Calculated properties

[r2SCAN+U shifted to the HSE06 gap] MgZnV2O6 (space group Cm): refractive index at long wavelengths = 1.89, electronic permittivity = 3.58, refractive index at 589 nm = 1.94, birefringence at long wavelengths = 0.148, birefringence at 589 nm = 0.154, Abbe number = 25
[r2SCAN+rVV10 shifted to the HSE06 gap] triclinic In(IO3)2(OH)·H2O (space group P-1): onset of direct absorption at 1 per μm = 5.21 eV, calculated onset above band gap = 0.22 eV, onset of direct absorption at 10 per μm = 5.37 eV, direct absorption at 589 nm = 0.00 per μm, efficiency of an ideal solar cell 0.5 μm thick by direct absorption = 0.0 %
[r2SCAN] LaCoSn5 (space group P4/mmm): electrons per atom (filled shells, La 5d) = 2.3, band centre from the Fermi level (filled shells, La 5d) = -3.35 eV, electrons per atom (filled shells, La 4f) = 0.3, band centre from the Fermi level (filled shells, La 4f) = -1.32 eV, electrons per atom (filled shells, Co 3d) = 8.0, band centre from the Fermi level (filled shells, Co 3d) = -1.90 eV
[r2SCAN] Sr2AcSbO6 (space group P21/c): volume = 16 Å³ per atom